Simulation summary

| Formula | Space group | Case | Functional | Result |
|---|---|---|---|---|
| Sr2Rh3Ir | R-3m | - | r2SCAN | real dielectric function ε$_1$(633 nm) -15; ε$_2$ at 633 nm 22 |
| Sc3CoAl5 | Amm2 | - | r2SCAN | Sc 3d PDOS at E$_F$ (states/eV/Sc atom) 0.67; Co 3d PDOS at E$_F$ (states/eV/Co atom) 0.61; Al 3p PDOS at E$_F$ (states/eV/Al atom) 0.24 |
| monoclinic Ce$_2$MnS$_6$Tl$_3$ | C2/m, No. 12 | - | r2SCAN+rVV10 | Drude plasma energy ħΩ_p 0.03 eV; square root of the mean-square Fermi velocity 0.03 ×10⁵ m/s |
| Ir2Ga5 | C2/c | 193Ir Mössbauer spectrum | r2SCAN | isomer shift (IS) at the Ir site relative to Ir metal -0.06 mm/s |
| tetragonal AgLa$_4$Y | P4/mmm, No. 123 | - | r2SCAN | bulk modulus K 31 GPa |
| hexagonal AlSn$_3$Zr$_5$ | P6$_3$/mcm, No. 193 | - | r2SCAN | average imaginary part of the interband relative permittivity (800–2500 nm) 27 |
| monoclinic C$_3$H$_5$BrN$_2$O | P2$_1$/c, No. 14 | - | r2SCAN+rVV10 | average QTAIM atomic volume of C 10.4 Å3; average QTAIM atomic volume of H 4.4 Å3; average QTAIM atomic volume of O 15.4 Å3; average QTAIM atomic volume of N 11.4 Å3; average QTAIM atomic volume of Br 40.0 Å3 |
| tetragonal Cr$_2$Ni$_9$Ti | P4/mmm, No. 123 | - | r2SCAN | elastic constant C$_{11}$ 274 GPa; elastic constant C$_{12}$ 162 GPa; elastic constant C$_{13}$ 165 GPa; elastic constant C$_{33}$ 272 GPa; elastic constant C$_{44}$ 144 GPa; elastic constant C$_{66}$ 143 GPa |